DFT results

r²SCAN run on glassy InGaZnO4, O atom (bonded to 2 In, 1 Ga and 1 Zn; 2.81 Å from the defect) at an O vacancy holding two H (charge +2; as one H on metal and a hydroxyl; the missing O was bonded to 2 In and 1 Zn; nearest metals In at 2.0 Å, In at 2.3 Å, Zn at 2.7 Å, Ga at 3.4 Å and Ga at 3.6 Å) (remark: not checked against measurements; a learned potential made the glass; the structure isn't a minimum in HSE06; without the cell's charged background, about 0.2 eV higher per unit of positive charge; with the core hole its sign may differ) finished: initial-state oxygen 1s core-electron binding energy minus its mean value in the film without defects = 0.09 eV, defect-induced initial-state shift in the O 1s binding energy of the same atom = 0.12 eV